DFT results

1. trigonal PdNiAgIn₂ [P3m1], at 8 GPa: GGA-PBEsol resistivity times mean free path, ρλ (along c) 10.88 10⁻¹⁶ Ω m²
2. tetragonal ordered Ca₂Sb₀.₅As₀.₅ [P4/mmm]: r²SCAN resistivity times mean free path, ρλ (along c) 26.28 10⁻¹⁶ Ω m²
3. trigonal Y₃TeS₂ [P-3m1]: GGA-PBEsol resistivity times mean free path, ρλ (along c) 20.99 10⁻¹⁶ Ω m²
4. tetragonal BaMg₂Zn₂ [I4/mmm]: r²SCAN resistivity times mean free path, ρλ (along c) 15.51 10⁻¹⁶ Ω m²